Within DFT-LDA, Cu-site Be (Be(Cu)) in CuMgAs in P4/nmm, #129 (site fraction 1/8) (remark: doubtful: it includes the strain energy of another functional's geometry) is found to have a substitutional energy of 0.81 eV.

Within GGA-PBEsol, Li substituting for Ru in Heusler TiRu2Al in Fm-3m (1 in 16) is found to have a substitutional energy of 0.96 eV.

P substituting for Se (site 2 of 2) in AlSe in P-6m2 (1 in 16) was studied in DFT-LDA, where its substitutional energy equals 1.55 eV.

Sn-site Ga (Ga(Sn)) (site 2 of 3) in ordered Sn0.3Si0.7 in R3m, #160 (site fraction 1/12) was studied in PET-OMat-S (machine-learned potential), where its substitutional energy equals -0.25 eV.

N-site C (C(N)) (site 5 of 8) in ordered Ge0.5Si2.5N4 in Pm, #6 (site fraction 1/16) was studied in MACE-MPA-0 (machine-learned potential), where its substitutional energy equals 2.68 eV.

P substituting for Si (site 4 of 5) in Sn3Si5 in P3m1 (1 in 20) was studied in PET-OMAD-S (machine-learned potential), where its substitutional energy equals -0.13 eV.

Within DFT-LDA, C substituting for As (next to 1 Sn and 3 Zn) in ZnSnAs2 in R3m (1 in 14) (remark: doubtful: it includes the strain energy of another functional's geometry) is found to have a substitutional energy of 2.86 eV.

Sc substituting for Ti (next to 2 Ag, 4 Cu and 8 Ti) in Ti2AgCu in P4mm (1 in 16) was studied in SevenNet-l3i5 (machine-learned potential), where its substitutional energy equals 0.14 eV.